DFT results

tetragonal Co$_{4}$Fe$_{3}$ (space group I4/mmm) by GGA-PBEsol -> mean density of states in a window of roughly ±0.2 eV centred on E$_{F}$ 0.640 states/eV per atom, DOS spin polarization near E$_{F}$ -56.22 %, G$_{Hill}$ 110.3 GPa, Young's modulus E in the Hill approximation 284.1 GPa, elastic stiffness constant C$_{11}$ 317.0 GPa, elastic stiffness constant C$_{12}$ 176.6 GPa
monoclinic GeNiPd$_{3}$Si$_{3}$ (space group Pm) by r²SCAN -> calculated density 7.689 g/cm³, avg. NN distance r$_{NN}$ 2.388 Å, a 5.530 Å, lattice constant b 3.447 Å, unit-cell edge length c 6.059 Å, β (conventional cell) 90.04 deg